Computed values

HSE06 on r2SCAN geometries gives heavily doped SiGe (F-43m) with 3.12% substitution of Si by Be ([Be] = 7.3×10²⁰ cm⁻³) (ordered alloy, neutral dopants in a periodic supercell, undoped r2SCAN lattice parameters, without SOC) (remark: not checked against measurements) a Fermi level position below the valence band maximum of 0.427 eV and a height of the conduction-band minimum (CBM) above the Fermi energy of 1.383 eV.